{"formula": "AgInSnTe4", "sg": "I-4", "xc": "r2SCAN+rVV10 and r2SCAN", "remark": "signs depend on the cell's orientation", "piezoelectric strain coefficient (d14) [pC/N]": 5.6, "piezoelectric strain coefficient (d15) [pC/N]": 5.9, "piezoelectric strain coefficient (d31) [pC/N]": 5.5, "piezoelectric strain coefficient (d36) [pC/N]": 7.5}
{"formula": "Nd2AlO3N", "sg": "No. 107", "xc": "r2SCAN meta-GGA", "remark": "signs depend on the cell's orientation", "piezoelectric strain coefficient (d15) [pC/N]": 4.9, "piezoelectric strain coefficient (d31) [pC/N]": -3.3, "piezoelectric strain coefficient (d33) [pC/N]": 9.3}
{"formula": "ordered Mg0.5Hg0.5Se", "sg": "No. 8", "xc": "r2SCAN+rVV10 and r2SCAN", "remark": "signs depend on the cell's orientation", "piezoelectric strain coefficient (d31) [pC/N]": -2.6, "piezoelectric strain coefficient (d32) [pC/N]": 7.3, "piezoelectric strain coefficient (d33) [pC/N]": -4.8, "piezoelectric strain coefficient (d35) [pC/N]": 7.2}
{"formula": "aluminum monoxycarbide", "sg": "No. 122", "xc": "r2SCAN meta-GGA", "remark": "signs depend on the cell's orientation", "piezoelectric strain coefficient (d14) [pC/N]": -1.5, "piezoelectric strain coefficient (d36) [pC/N]": -1.1}
{"formula": "BaTaAsO6", "sg": "P312", "xc": "r2SCAN meta-GGA", "remark": "signs depend on the cell's orientation", "piezoelectric strain coefficient (d14) [pC/N]": -6.5, "piezoelectric strain coefficient (d22) [pC/N]": 2.5}
{"formula": "CBTS", "sg": "No. 5", "xc": "r2SCAN meta-GGA", "remark": "signs depend on the cell's orientation", "piezoelectric strain coefficient (d34) [pC/N]": 4.0, "piezoelectric strain coefficient (d36) [pC/N]": 5.3}
{"formula": "SnGeVO6", "sg": "No. 102", "xc": "r2SCAN+U and HSE06", "remark": "signs depend on the cell's orientation", "piezoelectric strain coefficient (d15) [pC/N]": 1.2, "piezoelectric strain coefficient (d31) [pC/N]": 0.2, "piezoelectric strain coefficient (d33) [pC/N]": -0.4}
{"formula": "GaAlSb2", "sg": "I-42d", "xc": "r2SCAN+rVV10 and r2SCAN", "remark": "signs depend on the cell's orientation", "piezoelectric strain coefficient (d14) [pC/N]": -3.4, "piezoelectric strain coefficient (d36) [pC/N]": -3.7}
{"formula": "Zr2Ni2InSb", "sg": "No. 122", "xc": "r2SCAN meta-GGA", "remark": "signs depend on the cell's orientation", "piezoelectric strain coefficient (d14) [pC/N]": 1.3, "piezoelectric strain coefficient (d36) [pC/N]": 1.1}
{"formula": "SrCaFe2As2F2", "sg": "No. 99", "xc": "r2SCAN and PBEsol+U", "remark": "signs depend on the cell's orientation", "piezoelectric strain coefficient (d15) [pC/N]": -4.2, "piezoelectric strain coefficient (d31) [pC/N]": -0.5, "piezoelectric strain coefficient (d33) [pC/N]": 0.4}
{"formula": "In3AsSe2S", "sg": "No. 31", "xc": "r2SCAN+rVV10 and r2SCAN", "remark": "signs depend on the cell's orientation", "piezoelectric strain coefficient (d15) [pC/N]": -7.0, "piezoelectric strain coefficient (d24) [pC/N]": -14.9, "piezoelectric strain coefficient (d31) [pC/N]": 1.0, "piezoelectric strain coefficient (d32) [pC/N]": -3.3, "piezoelectric strain coefficient (d33) [pC/N]": 1.6}
{"formula": "LaRhTe", "sg": "F-43m", "xc": "r2SCAN+rVV10 and r2SCAN", "remark": "signs depend on the cell's orientation", "piezoelectric strain coefficient (d14) [pC/N]": 6.2}
{"formula": "MgFeCr4O8", "sg": "No. 8", "xc": "r2SCAN+U and HSE06", "remark": "signs depend on the cell's orientation", "piezoelectric strain coefficient (d31) [pC/N]": -0.7, "piezoelectric strain coefficient (d32) [pC/N]": -0.2, "piezoelectric strain coefficient (d33) [pC/N]": 0.9, "piezoelectric strain coefficient (d35) [pC/N]": 1.1}
{"formula": "YCuSc4S8", "sg": "No. 160", "xc": "r2SCAN meta-GGA", "remark": "signs depend on the cell's orientation", "piezoelectric strain coefficient (d15) [pC/N]": -4.0, "piezoelectric strain coefficient (d22) [pC/N]": 0.4, "piezoelectric strain coefficient (d31) [pC/N]": 0.0, "piezoelectric strain coefficient (d33) [pC/N]": 0.0}
{"formula": "SrAlSiN3", "sg": "No. 4", "xc": "r2SCAN meta-GGA", "remark": "signs depend on the cell's orientation", "piezoelectric strain coefficient (d34) [pC/N]": 3.5, "piezoelectric strain coefficient (d36) [pC/N]": -3.7}
{"formula": "PbNi(SeO3)2", "sg": "No. 36", "xc": "r2SCAN+U and HSE06", "remark": "signs depend on the cell's orientation", "piezoelectric strain coefficient (d15) [pC/N]": 85.2, "piezoelectric strain coefficient (d24) [pC/N]": 44.5, "piezoelectric strain coefficient (d31) [pC/N]": 0.2, "piezoelectric strain coefficient (d32) [pC/N]": 1.7, "piezoelectric strain coefficient (d33) [pC/N]": 0.8}